First-principles data

Compound; Space group; System; Theory; Remark; Result
ordered Si0.5Ge0.5; F-43m, #216; struck Si lattice atom, E_recoil = 11.9 eV, single run, T = 0 K, N = 144 atoms, CN = 4 (Ge), PKA direction [-1 1 0.2], 43° off the PKA→Ge bond vector, impact parameter b = 0.5 Å to Si 3.9 Å ahead; r2SCAN molecular dynamics; -; "potential energy relative to the perfect crystal at 36.31 fs 6.40 eV; potential energy relative to the perfect crystal at 55.95 fs 8.87 eV; potential energy relative to the perfect crystal at 83.05 fs 9.35 eV; potential energy relative to the perfect crystal at 122.8 fs 10.18 eV; potential energy relative to the perfect crystal at 187.38 fs 9.28 eV; potential energy relative to the perfect crystal at 276.81 fs 8.61 eV"
Si; Fd-3m, #227; struck Si lattice atom, single 15.7 eV recoil along [-1 -0.32 -0.49] in a 144-atom cell at 0 K, 4-fold Si coordination, launched 54° from the vector to a bonded neighbour, initial line of flight passing 0.6 Å from the Si atom 4.5 Å ahead; r²SCAN; not checked against measurements; excess potential energy ΔE_pot over the pristine lattice at the trajectory's highest-energy snapshot 13.79 eV
Si3N4; -; struck N lattice atom, β phase of Si3N4, site on a 3-fold axis coordinated by 3 Si, 182 atoms, T = 0 K, one 17.2 eV recoil event about 3° from the direction opposite one bonded neighbor, at 58° to a bond vector from the site and 92° to the c-axis, aimed 1.2 Å wide of the N atom 2.5 Å ahead; HSE06 on r2SCAN geometries; not checked against measurements; excess potential energy ΔE_pot over the pristine lattice at the trajectory's highest-energy snapshot 14.89 eV
Ge; Fd-3m, #227; struck Ge lattice atom, single 51.4 eV recoil along [-0.04 -0.73 1] in a 144-atom cell at 0 K, 4-fold Ge coordination, launched 35° from the vector to a bonded neighbour, initial line of flight passing 0.6 Å from the Ge atom 4.0 Å ahead; r2SCAN molecular dynamics; -; "potential energy relative to the perfect crystal at 59.18 fs 16.09 eV; potential energy relative to the perfect crystal at 88.95 fs 27.61 eV; potential energy relative to the perfect crystal at 134.08 fs 32.92 eV; potential energy relative to the perfect crystal at 201.88 fs 36.69 eV; potential energy relative to the perfect crystal at 298.81 fs 30.92 eV; potential energy relative to the perfect crystal at 446.33 fs 24.41 eV"
MgO; Fm-3m, #225; struck O lattice atom, PKA bonded to 6 Mg, 184-atom supercell, T = 0 K, recoil about 3° off [211] and 33° from the direction to a bonded neighbor, impact parameter 1.1 Å with the Mg atom 1.8 Å ahead, single trajectory at a PKA energy of 74 eV; r²SCAN; "not checked against measurements; the pseudopotentials are a few % off in the closest collision"; excess potential energy ΔE_pot over the pristine lattice at the trajectory's highest-energy snapshot 51.34 eV
C; Fd-3m; recoiling C atom, bonded to 4 C, 184-atom cell at 0 K, kicked along [-1 -0.32 -0.49], 54° from pointing at a bonded neighbour, on a line that passes 0.4 Å from the C atom 2.9 Å ahead, one trajectory after a recoil of 42.8 eV; RPBE on r2SCAN geometries; not checked against measurements; excess potential energy ΔE_pot over the pristine lattice at the trajectory's highest-energy snapshot 34.16 eV
AlN; P63mc, #186; struck N lattice atom, wurtzite phase, primary knock-on atom with 4 Al nearest neighbors, 192-atom simulation cell, T = 0 K, initial velocity along [0.19 0.81 -1 0.17], 14° from the vector to a nearest neighbor, aimed 0.4 Å wide of the Al atom 1.8 Å ahead, one 61.6 eV recoil event; r2SCAN molecular dynamics; -; "potential energy relative to the perfect crystal at 2.32 fs 10.85 eV; potential energy relative to the perfect crystal at 3.52 fs 30.25 eV; potential energy relative to the perfect crystal at 5.47 fs 25.88 eV; potential energy relative to the perfect crystal at 8.27 fs 9.23 eV; potential energy relative to the perfect crystal at 11.83 fs 14.70 eV; potential energy relative to the perfect crystal at 17.12 fs 21.61 eV"
SiC; P63mc; recoiling Si atom, 4H polytype, on one of the polytype's inequivalent sites, bonded to 4 C, 192-atom cell at 0 K, kicked along [1 -0.01 -0.99 -0.23], 4° from pointing at a bonded neighbour, on a line that passes 0.1 Å from the C atom 1.9 Å ahead, one trajectory after a recoil of 20.6 eV; r2SCAN molecular dynamics; -; "potential energy relative to the perfect crystal at 3.78 fs 3.78 eV; potential energy relative to the perfect crystal at 5.7 fs 7.96 eV; potential energy relative to the perfect crystal at 7.75 fs 8.97 eV; potential energy relative to the perfect crystal at 11.5 fs 7.94 eV; potential energy relative to the perfect crystal at 16.66 fs 11.83 eV; potential energy relative to the perfect crystal at 25.39 fs 16.37 eV"
HfO2; -; struck O lattice atom, monoclinic baddeleyite structure, axes a < b < c, β = 99°, bonded to 4 Hf, 192-atom cell at 0 K, kicked about 3° off the line of one of its bonds, towards that neighbour, 3° from pointing at a bonded neighbour, 53° from the c axis, on a line that passes 0.1 Å from the Hf atom 2.1 Å ahead, one trajectory after a recoil of 35.7 eV; r2SCAN molecular dynamics; the pseudopotentials are a few % off in the closest collision; "potential energy relative to the perfect crystal at 27.86 fs 13.06 eV; potential energy relative to the perfect crystal at 41.82 fs 21.39 eV; potential energy relative to the perfect crystal at 62.64 fs 23.04 eV; potential energy relative to the perfect crystal at 93.02 fs 22.89 eV; potential energy relative to the perfect crystal at 140.23 fs 20.75 eV; potential energy relative to the perfect crystal at 207.71 fs 15.31 eV"
MoS2; -; recoiling Mo atom, 2H polytype, bonded to 6 S, 150-atom cell at 0 K, at r2SCAN+rVV10's lattice, kicked about 3° off the line of one of its bonds, towards that neighbour, 3° from pointing at a bonded neighbour, 130° from the c axis, on a line that passes 0.1 Å from the S atom 2.4 Å ahead, one trajectory after a recoil of 17.2 eV; HSE06 on r2SCAN geometries; not checked against measurements; excess potential energy ΔE_pot over the pristine lattice at the trajectory's highest-energy snapshot 15.42 eV
Al2O3; -; struck Al lattice atom, corundum phase, site bonded to 6 oxygen atoms, 190-atom box at 0 K, one simulation with 39.1 eV transferred to the atom, knocked about 3° off one of its bonds toward that neighbor, 3° from head-on with a bonded neighbor, 115° from the c direction, initial line of flight missing the oxygen atom 1.9 Å ahead by 0.1 Å; r2SCAN molecular dynamics; -; "potential energy relative to the perfect crystal at 35.59 fs 27.45 eV; potential energy relative to the perfect crystal at 55.88 fs 27.63 eV; potential energy relative to the perfect crystal at 82.46 fs 22.93 eV; potential energy relative to the perfect crystal at 123.1 fs 23.37 eV; potential energy relative to the perfect crystal at 182.82 fs 20.73 eV"
SiO2; -; struck Si lattice atom, α-quartz phase, one run, 39.1 eV primary knock-on atom with 4 bonds to O, 180 atoms, T = 0 K, initial velocity along [0.5 0.5 -1 -0.51] at 36° to one of its bond vectors, aimed 0.7 Å off the O atom 3.4 Å ahead; r2SCAN molecular dynamics; -; "potential energy relative to the perfect crystal at 37.69 fs 25.79 eV; potential energy relative to the perfect crystal at 54.48 fs 27.78 eV; potential energy relative to the perfect crystal at 82.16 fs 29.38 eV; potential energy relative to the perfect crystal at 123.55 fs 24.64 eV; potential energy relative to the perfect crystal at 183.43 fs 21.40 eV; potential energy relative to the perfect crystal at 275.5 fs 19.65 eV"
GaAs; F-43m, #216; struck As lattice atom, PKA bonded to 4 Ga, 144-atom supercell, T = 0 K, recoil about 3° off [100] and 52° from the direction to a bonded neighbor, impact parameter 1.9 Å with the Ga atom 4.3 Å ahead, single trajectory at a PKA energy of 13.1 eV; RPBE on r2SCAN geometries; not checked against measurements; excess potential energy ΔE_pot over the pristine lattice at the trajectory's highest-energy snapshot 10.24 eV